Computed values

At the r2SCAN+rVV10 level, BaAgSn2S6 (C2/c) shows a distance between the nearest tin and sulfur atoms of 2.41 angstrom, a distance between the nearest silver and sulfur atoms of 2.42 angstrom and a distance between the nearest barium and sulfur atoms of 3.25 angstrom.

According to r²SCAN, ScIrPtIn (I-4m2) has a mean Sc Bader volume of 9.6 Å^3, a mean Ir Bader volume of 21.7 Å^3, a mean Pt Bader volume of 21.3 Å^3 and a mean In Bader volume of 15.0 Å^3.